Calculated properties

At the scalar-relativistic r2SCAN level, an isolated pair of neutral He and Ge atoms (lowest electronic state found, positive if the Ge end is positive) shows a dipole moment (0.7 Å apart) of -2.35 D, a dipole moment (0.8 Å apart) of -2.31 D, a dipole moment (0.9 Å apart) of -2.22 D, a dipole moment (1 Å apart) of -2.10 D, a dipole moment (1.1 Å apart) of -1.96 D and a dipole moment (1.2 Å apart) of -1.80 D.
At the scalar-relativistic CCSD(T) level, an isolated neutral Mg–Hg atom pair (lowest electronic state obtained, classical binary collision, repulsive part of the potential only, energy in the centre-of-mass frame) (remark: not checked against measurements) shows a momentum-transfer cross section (at 100 eV) of 4.09 Å² and a momentum-transfer cross section (at 300 eV) of 2.46 Å².
At the HISS + one-dimensional multiphonon theory with HSE06 coupling level, V_O in sinoite (Si2N2O) (μ_tot(q = +2) = 0 μB, μ_tot(q = +1) = 1 μB) (remark: one charge is never the lowest (negative U); from an extrapolated curve; other routes probably dominate; such values missed their lab check badly, and real capture can be far faster) shows a direct multiphonon capture cross-section at 300 K (electron capture at charge +2) of 4.5e-21 cm².
At the DFT (r2SCAN) level, cubic zinc-blende GaN with 37.5% of the cations substituted by Sc (unstressed, disorder represented by a single Ga30Sc18N48 quasirandom cell) (remark: not checked against measurements) shows an energy relative to the wurtzite phase of 65.1 meV per formula unit.
According to HSE06 ΔSCF on r2SCAN+rVV10 geometries, an O atom (in O2; bonded to O, and to C of the surface) of reacted O3 (split into CH3O (with CH3 from the slab, with no bond to the surface) and O2 (on C and Si)) on amorphous SiO2 with 4.1 Si-CH3 per nm² (coverage 0.69 per nm²) (remark: its lab check passed, but had no case like this; one small patch, and a learned potential made the glass; other products may be lower; less sure, as electrons probably drifted into a level that the hole pulls down) has a core-level O 1s binding energy (from the vacuum level of the adsorbate-free surface, calibrated to one measured line) of 538.79 eV and a core-level O 1s binding-energy shift (relative to the substrate's own line) of 1.51 eV.
According to ωB97M-V with measured sublimation enthalpies, the reaction Mo(acac)3(g) + 9 H2O(g) → Mo(s) + 15 CO(g) + 39/2 H2(g) (acac: acetylacetonate) (remark: this method missed its lab check) has a reaction enthalpy at 298 K of 18.43 eV.
According to rev-vdW-DF2//r2SCAN+rVV10, atomic S adsorbed on hydroxylated α-Al2O3(0001), with 15.3 bridging OH per nm² (adsorbate density 0.73 nm^-2) (remark: not checked against measurements) has an adsorption energy (negative if bound) of -1.72 eV.
At the DFT (r2SCAN) level, a Si dangling bond (backed by three O) with added O near the interface of SiO2 on the polar faces of 4H-SiC (in a-SiO2 4.6 Å from interface 1, the Si-face 4H-SiC(0001)/a-SiO2 interface) (remark: one site in one model; the site was built around H, so may be tight; a lower structure may be missing; not checked against measurements) shows a binding energy (positive if bound) relative to a free O atom (charge 0 before and after) of 5.20 eV and a binding energy (positive if bound) relative to a free O atom (Fermi level at the VBM of 4H-SiC) of 3.70 eV.
At the r2SCAN ΔSCF level, an O atom (of a hydroxyl; neighbours In at 2.14 Å (which has 5 O), In at 2.31 Å (6 O), In at 2.38 Å (6 O); H at 0.977 Å; 0.98 Å from the defect) at an O vacancy holding two H (charge +2; as one H on metal and a hydroxyl; the missing O was bonded to 2 In, 1 Ga and 1 Zn; nearest metals Ga at 1.8 Å, In at 2.2 Å, Zn at 2.5 Å, In at 2.5 Å and In at 3.6 Å) in a-In–Ga–Zn–O with cation ratio In:Ga:Zn = 2:3:1 (remark: a learned potential made the glass; without the cell's charged background, about 0.2 eV higher per unit of positive charge) shows a core-level O 1s binding-energy shift (relative to its element's mean in the defect-free film) of 1.49 eV.
At the PBEsol ΔSCF on r2SCAN+rVV10 geometries level, an F atom (bonded to Al of the surface; F-surface Al 1.66 Å) of reacted NF3 (split into N (on N) and 3 × F (on Al)) on bare AlN(10-10) surface (1.08 nm⁻² coverage) (remark: its lab check passed, but had no case like this; other products may be lower) shows a core-level F 1s binding energy (from the vacuum level of the adsorbate-free surface, calibrated to one measured line) of 688.47 eV.
At the DFT (r2SCAN) level, the Mg_Cu-H_i pair in Cu [Fm-3m] (supercell with 108 lattice sites) shows a Mg-H distance (in the most stable configuration found) of 3.09 Å.
At the harmonic transition-state theory on r2SCAN+rVV10//rev-vdW-DF2 level, the reaction CH3CH(O)CH2NCH2(a) → CH3CH(O)CH2NCH(a) + H(a) on δ-Ni2Si(100), Ni termination, b < a < c axis convention (remark: the same calculation in rev-vdW-DF2 missed its lab check on barriers) shows a log10 of the forward rate constant in s⁻¹ (200 °C) of 10.0, a log10 of the forward rate constant in s⁻¹ (300 °C) of 10.4, a log10 of the forward rate constant in s⁻¹ (400 °C) of 10.7 and a log10 of the backward rate constant in s⁻¹ (300 °C, per site at unit coverages) of 9.7.